DFT results

Crystal; Case; Method; Remark; Result
bare W(110); "tris(tert-butoxy)(hydroxy)silane adsorbed on a full inhibitor layer of (dimethylamino)trimethylsilane (bound by SiMe3(NMe2) → SiC5H14N* + ½ H2; 2.0 per nm²), less one molecule per cell,, 1.48 nm² cell, gas at 10 Pa"; transition-state theory on optB88-vdW//r²SCAN+rVV10; "not checked against measurements; with estimated vibrations"; lg θ_eq for molecular adsorption at 250 °C, with no reactions considered -0.6
bare Co(0001); reaction CCTBA → Co2(CO)5(C6H10)* + CO* (CCTBA = dicobalt hexacarbonyl tert-butylacetylene), 1.47 nm² cell; r²SCAN+rVV10; not checked against measurements; adsorbed-product state energy with respect to the isolated reactants -4.27 eV
bare Cu(111) slab; "reaction [C4H9S]* + TiI4 → I* + [C4H9S]TiI3 at a full inhibitor layer of butanethiol (bound by BuSH → C4H9S* + ½ H2; 6.1 per nm²), less one molecule per cell,, 1.48 nm² periodic slab model"; r²SCAN+rVV10; "not checked against measurements; the separated products may be too high"; ΔE, separated reactants → separated products -0.04 eV
α-cristobalite SiO2(101) surface with 4.9 Si-H groups per nm²; reaction Si-H* + Hf(MeCp)2Me(OMe) → Si-OMe* + HfH(MeCp)2Me (Hf(MeCp)2Me(OMe) = methoxo(methyl)bis(methylcyclopentadienyl)hafnium), 1.63 nm² periodic slab model; ωB97M-V//r²SCAN+rVV10; "r2SCAN+rVV10 missed its lab check on barriers; a lower path may exist"; "activation energy E_a referenced to the adsorbed state 1.04 eV; E_TS − E(separated reactants) 0.31 eV"
amorphous HfO2 with 6.7×10¹⁴ OH/cm²; "reaction C2H5S2* → C2H4S + S* + H* at a full inhibitor layer of 1,2-ethanedithiol (bound by ethanedithiol + OH* → C2H5S2* + H2O; 3.3 per nm²), 1.19 nm² periodic slab model"; transition-state theory on r²SCAN+rVV10; "this method missed its lab check on layers' densities and losses; one patch of a glass that a learned potential made; with estimated vibrations"; "log₁₀(A_f/s⁻¹) at 250 °C 13.7; 250 °C rate constant in the forward direction, as log10(k/s⁻¹) -7.0"
hydroxylated monoclinic ZrO2(-111), with 4.5 bridging OH per nm², carrying the product of O-H* + Ru(cymene)(chd) → O-Ru(cymene)(chd·H)*; reaction Ru(cymene)(chd·H)* + H2 → RuH(cymene)(chd·H)* + H* (with that H on an atom that held the fragment), 10 Pa gas pressure, 1.33 nm² cell; transition-state theory on r²SCAN+rVV10; "not checked against measurements; a lower path may exist; with estimated vibrations"; "Arrhenius activation energy of the reaction from the adsorbed state at 250 °C 0.72 eV; log10 of the frequency factor for reaction of the adsorbed molecule in s⁻¹ at 250 °C 12.6; lg(k/s⁻¹) for the reaction starting from the adsorbed state, 250 °C 5.7; log10(k_rev/s⁻¹) at 250 °C 6.7; base-10 logarithm of the per-site forward rate in s⁻¹ at 250 °C, assuming no reverse reaction -3.0"
bare TiN(100) surface; "reaction [C4H9S]* + GaCl3 → Cl* + [C4H9S]GaCl2 at a full inhibitor layer of butanethiol (bound by BuSH → C4H9S* + ½ H2; 5.6 per nm²), 10 Pa gas pressure, 1.78 nm² cell"; transition-state theory on rev-vdW-DF2//r²SCAN+rVV10; "not checked against measurements; from a constrained structure, not a true saddle; in the adsorbed product the ligand only bridges to the surface; other bonds change too; the reference layer relaxed to a lower form; the top may be a constrained point on the way into the layer; with estimated vibrations"; log10(k_rev/s⁻¹) at 250 °C -0.1
bare Rh(111) slab; tricarbonyl(trimethylenemethane)ruthenium adsorbed, 10 Pa gas pressure, 0.99 nm² cell; transition-state theory on r²SCAN+rVV10; r2SCAN+rVV10's magnetism here may be an artefact; lg θ_eq for molecular adsorption at 250 °C, with no reactions considered 0.0
Si(100)-(2×1):H with one H per dimer atom; reaction Si-H* + Mo(NtBu)2(NMe2)2 → Si-(Mo(NtBu)2(NMe2)2·H)* (Mo(NtBu)2(NMe2)2 = bis(tert-butylimido)bis(dimethylamido)molybdenum), 2.36 nm² periodic slab model; optB88-vdW//r²SCAN+rVV10; r2SCAN+rVV10 missed its lab check on barriers; "activation energy E_a referenced to the adsorbed state 1.11 eV; E_TS − E(separated reactants) 0.23 eV"
disordered RuO2 layer on Ru(0001), with 3.8 OH per nm² (a model of ruthenium's native oxide); "reaction [C4H11O3P]* + Ru(tmm)(CO)3 → [C4H11O3P]Ru(tmm)(CO)2* + CO (Ru(tmm)(CO)3 = tricarbonyl(trimethylenemethane)ruthenium) at a full inhibitor layer of butylphosphonic acid (bound by BuPO3H2 + OH* → PC4H10O3* + H2O; 3.8 per nm²), less one molecule per cell,, 1.57 nm² periodic slab model"; optB88-vdW//r²SCAN+rVV10; "not checked against measurements; an unconfirmed saddle; its electronic state is in doubt; one patch of a glass that a learned potential made; the reference layer relaxed to a lower form"; "E_TS − E(separated reactants) 0.97 eV; activation energy E_a referenced to the adsorbed state 1.75 eV"
bare Ru(0001) slab; "reaction Cu(hfac)2 → C10HCuF12O4* + H* (by C-H scission; Cu(hfac)2 = bis(hexafluoroacetylacetonato)copper) at a full inhibitor layer of (dimethylamino)trimethylsilane (bound by SiMe3(NMe2) → SiC5H14N* + ½ H2; 1.9 per nm²), 1.57 nm² periodic slab model"; optB88-vdW//r²SCAN+rVV10; "not checked against measurements; an unconfirmed saddle; the adsorbed precursor is ionized, so this holds only at about one per cell; the inhibitors move aside, over an unknown barrier"; activation energy E_a referenced to the adsorbed state 1.09 eV
(0001) surface of β-Si3N4 bearing 6.0 Si-H bonds and 6.0 NH groups per square nanometer; reaction Si-H* + MoF6 → Si-F* + MoHF5, 1.50 nm² periodic slab model; optB88-vdW//r²SCAN+rVV10; r2SCAN+rVV10 missed its lab check on barriers; E_TS − E(separated reactants) 0.35 eV
amorphous Al2O3 with 7.2×10¹⁴ OH/cm²; "reaction O-H* + MoF6 → O-MoF5* + HF at a full inhibitor layer of bis(dimethylamino)dimethylsilane (bound by SiMe2(NMe2)2 + H* → SiC4H12N* + C2H7N; 1.8 per nm²), 1.11 nm² periodic slab model"; optB88-vdW//r²SCAN+rVV10; "not checked against measurements; one patch of a glass that a learned potential made; the slab has a lower form; the top may be a constrained point on the way into the layer"; ΔE_TS = E_TS(with inhibitor) − E_TS(without inhibitor), best site on each surface 0.39 eV
amorphous MoO3 with an OH density of 4.1 nm⁻², as a model of native Mo oxide; "MoCl5 adsorbed on a full inhibitor layer of butylphosphonic acid (bound by BuPO3H2 + OH* → PC4H10O3* + H2O; 3.4 per nm²), less one molecule per cell,, 1.46 nm² periodic slab model"; optB88-vdW//r²SCAN+rVV10; "not checked against measurements; includes a rearrangement of the surface; one patch of a glass that a learned potential made; the reference layer relaxed to a lower form"; adsorption energy for molecular (undissociated) adsorption, negative if favorable -1.21 eV
bare Mo(110) slab; "reaction ZnEt2 → ZnEt* + Et* (ZnEt2 = diethylzinc) at a full inhibitor layer of butanethiol (bound by BuSH → C4H9S* + ½ H2; 5.9 per nm²), less one molecule per cell,, 10 Pa gas pressure, 1.54 nm² cell"; transition-state theory on r²SCAN+rVV10; "not checked against measurements; from a constrained structure, not a true saddle; the product can fall back, so it assumes a further step that takes 1 s; the top may be a constrained point on the way into the layer; with estimated vibrations"; "log10 of the net turnover frequency in s⁻¹ at 150 °C, neglecting competing reactions 1.0; log10 of the net turnover frequency in s⁻¹ at 250 °C, neglecting competing reactions 0.8; log10 of the net turnover frequency in s⁻¹ at 350 °C, neglecting competing reactions -0.5"
hydroxylated hexagonal La2O3(0001), with 10.0 OH per nm²; Mo(CO)6 adsorbed, 1.20 nm² cell; r²SCAN+rVV10; "a lower, reacted state exists; the slab has a lower form; the surface has many forms, and lower ones may exist"; "difference in cell dipole moment, after minus before adsorption (positive if its positive end points outward) -0.08 e Å; ZPVE contribution to the adsorption energy 0.02 eV"
bare C54-TiSi2(001) substrate against an amorphous SiO2 substrate with 4.1 × 10¹⁴ OH/cm²; initial uptake of (2,4-dimethylpentadienyl)(ethylcyclopentadienyl)ruthenium with no inhibitor, precursor pressure of 10 Pa; transition-state theory on rev-vdW-DF2//r²SCAN+rVV10 (no better than guessing on published processes); "this method missed its lab check on sticking probabilities; first steps on ideal surfaces, not a film's selectivity; one patch of a glass that a learned potential made; the limits are for a further step that takes 1 s or no time; the slab has a lower form; this approach missed its lab check on selectivity; uptake on SiO2 is rough; uptake on TiSi2(001) may be too high"; "lower limit of log10 of the uptake rate on TiSi2(001) over that on SiO2 at 150 °C 0.1; upper limit of the common logarithm of the ratio of the uptake rate on the (001) surface of TiSi2 to that on SiO2 at 150 °C 9.6"
distorted cubic TaN(100), bare; "reaction HfCp2Cl2 → C10H9Cl2Hf* + H* (by C-H scission, with the H going to the surface's N; HfCp2Cl2 = dichlorobis(cyclopentadienyl)hafnium), 1.54 nm² periodic slab model"; r²SCAN+rVV10; "a structure isn't fully relaxed; the ideal slab's distortion is peculiar to this cell"; "H–N separation at the saddle point for the bond that forms 1.31 Å; d_TS(C–H) of the bond cleaved in the reaction 1.43 Å; lower bound on ν_imag of the transition state 1336 cm⁻¹"
wurtzite CoO(0001) with 5.7 bridging OH per nm² (a model of cobalt's native oxide); "reaction Ru(tmm)(CO)3 → Ru(tmm)(CO)2* + CO (Ru(tmm)(CO)3 = tricarbonyl(trimethylenemethane)ruthenium) at a full inhibitor layer of aniline (bound by aniline + OH* → C6H6N* + H2O; 3.6 per nm²), 1.40 nm² cell"; HSE06-D3(BJ)//r²SCAN+rVV10; "not checked against measurements; from a constrained structure, not a true saddle"; "E_TS − E(separated reactants) 1.92 eV; activation energy E_a referenced to the adsorbed state 2.61 eV; ΔE_TS = E_TS(with inhibitor) − E_TS(without inhibitor), best site on each surface 0.74 eV"
amorphous WO3 with 4.1 OH per nm² (a model of tungsten's native oxide); reaction Ru(chd)(CO)3 → Ru(chd)(CO)2* + CO (Ru(chd)(CO)3 = tricarbonyl(1,3-cyclohexadiene)ruthenium), 1.46 nm² cell; rev-vdW-DF2//r²SCAN+rVV10; "not checked against measurements; one patch of a glass that a learned potential made"; "adsorbed-product state energy with respect to the isolated reactants 0.58 eV; ΔE, separated reactants → separated products 0.79 eV; gaseous product desorption energy 0.21 eV"
AlN(0001), with NH2 on three in four of the top Al atoms and NH3 on the rest, carrying the product of N-H* + RuCp2 → N-Ru(C5H5)* + CpH; reaction Ru(C5H5)* + H2 → RuH* + CpH, 1.00 nm² periodic slab model; rev-vdW-DF2//r²SCAN+rVV10; "not checked against measurements; a structure isn't fully relaxed; the polar slab has an unscreened field; the reference surface relaxed to a lower form"; "ΔE, separated reactants → separated products 3.29 eV; gaseous product desorption energy 2.26 eV"
bare Pt(111) slab; "reaction MoO2Cl2 → MoO2Cl* + Cl* at a full inhibitor layer of pyridine (bound by pyridine → C5H4N* + ½ H2; 4.2 per nm²), 10 Pa gas pressure, 1.67 nm² cell"; transition-state theory on r²SCAN+rVV10; "not checked against measurements; from a constrained structure, not a true saddle; the inhibitors move aside, over an unknown barrier; the top may be a constrained point on the way into the layer; with estimated vibrations"; log10(k_rev/s⁻¹) at 400 °C 9.8